PBEsol on r2SCAN+rVV10 geometries run on substrate-free Hf0.5Zr0.5O2 film with a thickness of 8 cation layers, cut parallel to the (011) plane of the polar Pca21 crystal, spontaneous polarization along c, Hf and Zr on alternating atomic planes, 1 × 2 lateral cell, positive face gains and negative face loses 1 O²⁻ per 75 Å² (remark: not checked against measurements; the bare film is only metastable) finished: per-pair energy of adding charges to the surfaces of the bare film (negative means energetically favourable) = -1.179 eV
r2SCAN on r2SCAN+rVV10 geometries run on isolated slab with 8 metal-atom layers built from bulk P42/nmc ZrO2 in the (112) orientation, indexed with a = 3.6 Å, b = 3.6 Å, c = 5.2 Å, 1 × (3 O → 2 N) per face per 37 Å² cell (remark: not checked against measurements; the bare film is only metastable; it may have no barrier to the lower form; only metastable) finished: energy to replace 3 O of the bare film with 2 N, using NH3 and producing H2O (negative if favored) = 4.381 eV
one-shot HSE06 on r2SCAN+rVV10 orbitals and geometries run on a free-standing (101) film of 8 cation layers cut from polar orthorhombic (Pca21) HfO2, polar axis c, with 2 × (F⁻ added on the positive face and O replaced by F on the negative face) per 36 Å² cell (remark: not checked against measurements; includes the effect of the field from its faces' net charge; the bare film is only metastable; it may have no barrier to the lower form; only metastable) finished: energy of reaction of HF with the clean slab to give surface charges and H2O, per charge pair (negative if downhill) = -2.661 eV